{"formula": "Heusler Pd2ZrAl", "sg": "Fm-3m", "case": "r2SCAN structure", "xc": "r2SCAN + Boltzmann transport with a constant relaxation time", "remark": "this method missed its lab check on Hall coefficients for a constant mean free path; the lattice has imaginary phonons at 295 K in one or more functionals", "weak-field ordinary Hall coefficient at 295 K [×10⁻¹⁰ m³/C]": 0.307}
{"formula": "gaseous Hf(NMe2)(OMe)3", "xc": "PBE0-D3(BJ)", "electric dipole moment [D]": 0.46, "E(HOMO) [eV]": -5.88, "calculated E_gap (HOMO-LUMO) [eV]": 5.60, "zero-point vibrational energy (ZPVE) [kJ mol⁻¹]": 537.9, "S⦵(298 K) [J/(mol K)]": 583, "harmonic vibrational frequency of the most intense IR band [cm^-1]": 1225}
{"formula": "the gas-phase ion-pair formation e⁻ + SiHF2Cl → SiF2Cl⁺ + H⁻ + e⁻", "xc": "ωB97M-V//ωB97X-D3(BJ)", "remark": "not checked against measurements", "thermochemical onset at 0 K [eV]": 11.84}
{"formula": "bare Mo(110)", "case": "C atom (in C2H5; bonded to 3 H and C, and to Mo of the surface) of reacted GaEt3 (split into C4H10Ga (on Mo) and C2H5 (on Mo)), coverage 0.89 per nm²", "xc": "PBEsol ΔSCF on r2SCAN+rVV10 geometries", "remark": "not checked against measurements; other products may be lower", "shift in carbon 1s binding energy from that of C bonded to 3 H and C in triethylgallium (TEG) vapor, once the pre-adsorption surface work function is added [eV]": -0.58}
{"formula": "bare (10-10) face of AlN", "case": "S atom (bonded to H and C, and to Al of the surface) of intact adsorbed EtSH, coverage 1.08 per nm²", "xc": "r2SCAN ΔSCF on r2SCAN+rVV10 geometries", "remark": "its lab check passed, but had no case like this; at best metastable, as a reacted form is lower", "S 2p3/2 BE (vs. E_vac of the adsorbate-free surface, one-point calibration to experiment) [eV]": 169.41}
{"formula": "InGaZnO4 in a low-density amorphous state at 5.24 g/cm³", "case": "O atom (bonded to 1 In, 1 Ga and 2 Zn; 3.01 Å from the defect) at an O vacancy holding one H (charge +1; as H on metal; the missing O was bonded to 1 Ga and 2 Zn; nearest metals Ga at 1.9 Å, Zn at 2.1 Å, Zn at 2.2 Å, Zn at 3.0 Å and Ga at 3.0 Å)", "xc": "HSE06 on r2SCAN geometries", "remark": "such values missed their lab check; a learned potential made the glass; includes a lasting rearrangement of the glass", "NQCC C_Q for ¹⁷O [MHz]": -1.81}
{"formula": "baddeleyite-type HfO2", "case": "point defect Mg_{Hf}, charge -2, no free-carrier scattering, 1e20 defects/cm³", "xc": "PBEsol (partly with r2SCAN force constants) + T-matrix and Boltzmann transport", "remark": "the same calculation in r2SCAN missed its lab check on dopants that give free carriers; the defect's scattering is probably a little low; the host's anharmonic force constants fit less well than usual", "average defect scattering rate of 1.5 THz phonons from the force-constant difference alone [ns⁻¹]": 8.0, "average defect scattering rate of 2 THz phonons from the force-constant difference alone [ns⁻¹]": 69, "average defect scattering rate of 3 THz phonons from the force-constant difference alone [ns⁻¹]": 82, "average defect scattering rate of 4 THz phonons from the force-constant difference alone [ns⁻¹]": 61, "average defect scattering rate of 6 THz phonons from the force-constant difference alone [ns⁻¹]": 78, "average defect scattering rate of 8 THz phonons from the force-constant difference alone [ns⁻¹]": 73}
{"formula": "(001) silicon with HfO2 over a nitrogen-containing SiO2 interlayer", "case": "mean line of the regular O atoms inside the amorphous HfO2 in a stack", "xc": "PBEsol ΔSCF on HSE06 geometries", "remark": "one small model of the interface; includes this model's interface dipole", "O 1s core-electron binding energy (CEBE) from the Si VBM, anchored to one measured line [eV]": 531.08}
{"formula": "gas-phase dissociation iPr⁺ → CH3CH + CH3⁺", "case": "parent molecule: isopropyl radical", "xc": "ωB97M-V//ωB97X-D3(BJ)", "remark": "not checked against measurements; a ground state's spin is unsure", "ΔE_diss(0 K) [eV]": 6.72}
{"formula": "gas-phase reaction [Ba(NEt2)2]2 → 2 Ba(NEt2)2", "xc": "ωB97M(2)//PBE0-D3(BJ)", "remark": "not checked against measurements", "reaction enthalpy for dissociation at 298 K [kJ mol⁻¹]": 200.7}
{"formula": "pristine aluminum (111) substrate", "case": "O atom (bonded to C, and to Al of the surface) of intact adsorbed acetic acid, coverage 0.91 per nm²", "xc": "PBEsol ΔSCF on r2SCAN+rVV10 geometries", "remark": "its lab check passed, but had no case like this", "O 1s XPS peak position on a Fermi-referenced binding-energy scale calibrated with one measured line [eV]": 531.25}
{"formula": "HF2⁻ attack on a SiH2(OH)-Ge(SiH3)3 cluster representing SiGe with Si–Ge bond rupture in aqueous medium", "case": "3 further explicit waters, etchant at 1 mol/L, associative path", "xc": "ωB97M-V/C-PCM//B3LYP-D4", "remark": "this method missed its lab check; in ωB97M-V/SMD it lies below a neighboring minimum, so is no barrier from that side; the vibrations don't confirm a saddle", "ΔG_TS2 relative to the free reactants (Si-Ge breaking, T = 25 °C) [kJ mol⁻¹]": 22.8}